Within PET-OMat-S (machine-learned potential), the Co2Fe8Si(100) surface [C2/m] (film thickness 6.9 Å) is found to have a specific surface energy of 2.76 J/m^2.
Within PBEsol+DMFT, Mn6Nb7 [R-3m] is found to have a largest long-lived d-shell local moment in the paramagnetic state of 1.299 Bohr magnetons, a maximum short-time (τ = 0) d-shell moment of 2.429 Bohr magnetons and a ratio of the quasiparticle effective mass to the band mass of 2.192.
The (100) surface of Pb2SeTe [I41/amd] (15.7 Å film) was studied in PET-OMat-S (machine-learned potential), where its specific surface energy equals 0.14 J/m^2.
A gadolinium atom occupying a lanthanum lattice site (GdLa) (8-fold site) in Bi3CuLa5 [P63/mcm] (substitution level 1/20) was studied in DFT-PBEsol, where its near-Fermi-level density of states (DOS, window half-width ≈ 0.4 eV) equals 1.104 states/eV per atom, its spin polarization P close to the Fermi level equals -5.70 %, its net magnetic moment of the simulation cell (spin only) equals 7.365 Bohr magnetons and its maximum local spin moment equals 7.303 Bohr magnetons.
A zinc atom occupying a palladium lattice site (ZnPd) (next to 6 Ag, 4 Pd and 2 Sn) in SnAg2Pd3 [P2/m] (substitution level 1/12) was studied in vdW-DF2, where its near-Fermi-level density of states (DOS, window half-width ≈ 0.4 eV) equals 0.357 states/eV per atom.
A gallium atom occupying a lead lattice site (GaPb) (next to 4 Se and 2 Te) in SnPb3Se3Te [Amm2] (substitution level 1/12) was studied in DFT (LDA) (remark: doubtful: it includes the strain energy of another functional's geometry), where its energy of substitution equals 0.70 eV.
Within DFT-PBEsol, Y15LuAs2P6Te8 [Cm] is found to have a near-Fermi-level density of states (DOS, window half-width ≈ 0.4 eV) of 0.347 states/eV per atom.
the Au3Pd2Ca2(001) surface [C2/m] (film thickness 19.2 Å) was studied in DFT-r2SCAN, where its specific surface energy equals 1.13 J/m^2.